Computed values

Calculations on orthorhombic ZnBiCa2O5 (space group Cmc21) with r2SCAN yield a one-dimensional rms displacement of Ca atoms at 0 K of 0.049 angstrom, a one-dimensional rms displacement of Bi atoms at 0 K of 0.030 angstrom, a one-dimensional rms displacement of Zn atoms at 0 K of 0.042 angstrom and a one-dimensional rms displacement of O atoms at 0 K of 0.061 angstrom.